Task: estimate the r²SCAN+rVV10//rev-vdW-DF2 result for the Langmuir–Hinshelwood step cyclo[C(CHC)CH(O)CHCCHCH](a) + O(a) → cyclo[C(CHC)CH(O)CHCCCH](a) + OH(a) over Ru(10-11) (remark: not checked against measurements).
Answer: surface reaction energy ΔE, each adsorbate in its own cell 0.57 eV